GGA-PBEsol run on Co2Si in amorphous form, melt-quenched, collinear ferromagnetic initialisation (remark: a learned potential made the glass) finished: typical distance from Si to the nearest Si = 2.65 Å, typical distance from Si to the nearest Co = 2.23 Å, typical distance from Co to the nearest Co = 2.39 Å